Simulation summary

PdPtSn4 intermetallic in P4/mmm, tetragonal; DFT-r2SCAN; ρ(300 K): 12.5 micro-ohm cm
ScNi2Al intermetallic in P63/mmc, hexagonal; DFT-r2SCAN; ρ(300 K): 24.6 micro-ohm cm